Calculated properties

1. La3Ni2Zn [P21/c]: DFT-r2SCAN net moment 0.0 μB per atom
2. K3BaNb4O12 [Im-3m]: DFT-r2SCAN net moment 0.0 μB per atom
3. Mn3Co4Ge [I4/mmm]: DFT-r2SCAN net moment 1.6 μB per atom
4. Bi3InSe6 [R3m]: r2SCAN+rVV10 net moment 0.0 μB per atom
5. Tl2Cu2Zr3Se8 [C2/m]: r2SCAN+rVV10 net moment 0.0 μB per atom
6. GaCr4S8 [F-43m]: DFT-r2SCAN net moment 0.8 μB per atom
7. Li2MnZrO4 [I-4m2]: r2SCAN+U net moment 0.0 μB per atom
8. Li2BaSe2 [I4/mmm]: DFT-r2SCAN net moment 0.0 μB per atom
9. BaZn12 [I4/mmm]: DFT-r2SCAN net moment 0.0 μB per atom
10. Cu2Al2Se3S [C2]: r2SCAN+rVV10 net moment 0.0 μB per atom
11. LiSr2NiN2 [Pmmm]: DFT-r2SCAN net moment 0.0 μB per atom
12. Rb2GeS3 [C2/m]: HSE06+D3 net moment 0.0 μB per atom
13. YPd [Cmcm]: r2SCAN+rVV10 net moment 0.0 μB per atom
14. LuFe2Co [R-3m]: DFT-r2SCAN net moment 1.5 μB per atom
15. orthorhombic perovskite lanthanum gallate: r2SCAN+rVV10 net moment 0.0 μB per atom
16. potassium phosphide [P6_3/mmc]: HSE06+D3 net moment 0.0 μB per atom